Calculated properties

a-InGaZnO4 (cooling rate 3 K/ps), Zn atom (bonded to 4 O at 1.94 to 1.99 Å), pristine, quenched model 2 by r²SCAN (remark: such values missed their lab check; a learned potential made the glass) => ⁶⁷Zn quadrupolar coupling constant C_Q 20.2 MHz, asymmetry parameter of the nuclear quadrupole interaction 0.54